Calculated properties

SnCu2S3 in Imm2, No. 44, +2% biaxial strain in the (001) plane by MACE-MPA-0 (machine-learned potential) → strain energy 2.976 meV/atom, average in-plane normal stress (+ tensile, − compressive) 1.151 GPa
CrNb6 in C2/m, No. 12, +1% uniaxial strain along [100], other dimensions held by r²SCAN → lowest zone-centre optic mode frequency (negative when imaginary) 88.90 1/cm
Zr2N2Te in P63/mmc, at 5 GPa by WC → mean density of states in a window of roughly ±0.2 eV centred on EF 0.104 states/eV per atom
YLi3As2 in P-3m1, No. 164 by GGA-PBEsol → lowest zone-centre optic mode frequency (negative when imaginary) 128.9 1/cm
InAl in P-1, on the lattice of InSn by HISS+SOC → mean density of states in a window of roughly ±0.2 eV centred on EF 0.435 states/eV per atom, average band velocity magnitude at EF 13.97 10⁵ m/s
BiAlNb6 in Pm-3, No. 200 by PBEsol+DMFT → largest screened d-shell local moment in the paramagnetic phase 0.163 μB, largest unscreened (instantaneous) d-shell local moment 1.741 μB, quasiparticle mass enhancement 1.125
InHfS2 in R-3m, No. 166 by SevenNet-l3i5 (machine-learned potential) → elastic tensor component C11 77.55 GPa, elastic tensor component C12 24.86 GPa, elastic tensor component C13 18.88 GPa, elastic tensor component C33 86.29 GPa, elastic tensor component C44 -3.47 GPa
TiIn in Pmma by PET-OMAD-S (machine-learned potential) (remark: without LO-TO splitting) → ω_max(Γ) 231 1/cm
BiYO4 in P2/c, No. 13 by MACE-MPA-0 (machine-learned potential) → bulk modulus B 118 GPa
InHfSeS in R3m, No. 160 by HSE → mean atomic volume 24.9 Å³ per atom
Pd3AgTa6 in Amm2, No. 38 by GGA-PBEsol → bulk modulus B 209 GPa
SnZnAg2 in I-4m2, No. 119 by GGA-PBEsol → mean atomic volume 17.9 Å³ per atom
Ta2Ti2CN in Imm2 by HSE → mean density of states in a window of roughly ±0.2 eV centred on EF 0.345 states/eV per atom
cubic MnZrF6 in Fm-3m, +0.5% biaxial strain in the (001) plane by PBE0 → computed Eg 6.56 eV
As2ZrO5 in Cmc2_1, No. 36 by r²SCAN+D3(BJ) → computed Eg 2.97 eV
Sn2Ge2SSe3 in R3m, No. 160, -0.75% uniaxial strain along [11-20] by r²SCAN → average strain perpendicular to the loading direction 0.395 %